Simulation summary

Compound & Space group & System & Theory & Remark & Result \\
\hline
In3Ga4P6As & Imm2 & S substituting for P (site 3 of 6), 1 in 12 & HSE06 & - & calculated largest gap near E_F 1.322 eV; calculated occupied-unoccupied gap 0.000 eV \\
monoclinic Y₃ZrIr₈ & Cm, no. 8 & neutral Va(Ir) (site 2 of 4), 36 atoms per supercell & HSE06 & doubtful: the average over energy may be far from the value at the Fermi level itself, and can even change the other way & mean density of states in a window of roughly ±0.4 eV centred on E_F 0.545 states/eV per atom \\